formula & case & method & remark & energy above the wurtzite phase [meV per formula unit] \\
\hline
zinc blende GaN with La on 16.7% of the cation sites & stress-free, one quasi-random Ga40La8N48 cell & PBEsol & not checked against measurements & 37.4 \\
zinc blende ZnO doped with 25% Sr on the cation sites & stress-free, one quasi-random Zn36Sr12O48 cell & r2SCAN+rVV10 & not checked against measurements & 48.0 \\
layered hexagonal (held flat) Ga0.75Sc0.25N with La on 16.7% of the cation sites & stress-free, one quasi-random Ga28Sc12La8N48 cell & r2SCAN+rVV10 & not checked against measurements & 216.2 \\
rock salt GaN with Ca on 4.17% of the cation sites and Ta on 2.08% of the cation sites & stress-free, one quasi-random Ga45Ca2TaN48 cell & HSE06 on r2SCAN+rVV10 geometries & the same calculation in r2SCAN+rVV10 missed its lab check & 832.4 \\
Nd-doped rocksalt AlN with 8.33% of the cation sites substituted & stress-free, one quasi-random Al44Nd4N48 cell & r2SCAN & the same calculation in r2SCAN+rVV10 missed its lab check & 464.9 \\
zinc-blende-type GaN alloyed with Zn and Hf at cation fractions of 12.5% and 12.5%, respectively & stress-free, one quasi-random Ga36Zn6Hf6N48 cell & r2SCAN+rVV10 & not checked against measurements & 2.0 \\
zinc-blende-type Al0.75Sc0.25N alloyed with Ca and Zr at cation fractions of 2.08% and 2.08%, respectively & stress-free, one quasi-random Al34Sc12ZrCaN48 cell & r2SCAN & not checked against measurements & 115.4 \\
zinc-blende-type AlN alloyed with Zn and Ta at cation fractions of 8.33% and 4.17%, respectively & stress-free, one quasi-random Al42Zn4Ta2N48 cell & PBEsol & not checked against measurements & 75.5 \\
lithium and vanadium co-doped AlN, rocksalt phase, at 4.17% and 4.17% of the cation sites, respectively & stress-free, one quasi-random Al44Li2V2N48 cell & LDA & the same calculation in r2SCAN+rVV10 missed its lab check & 139.0 \\
zinc blende Al0.83Sc0.17N doped with 2.08% In on the cation sites & stress-free, one quasi-random Al39Sc8InN48 cell & HSE06 on r2SCAN+rVV10 geometries & not checked against measurements & 74.7 \\
zinc blende Al0.83Sc0.17N doped with 12.5% La on the cation sites & stress-free, one quasi-random Al34Sc8La6N48 cell & r2SCAN & not checked against measurements & 70.4 \\
rock salt Al0.83Sc0.17N with Ga on 8.33% of the cation sites & stress-free, one quasi-random Al36Sc8Ga4N48 cell & HSE06 on r2SCAN+rVV10 geometries & the same calculation in r2SCAN+rVV10 missed its lab check & 259.6 \\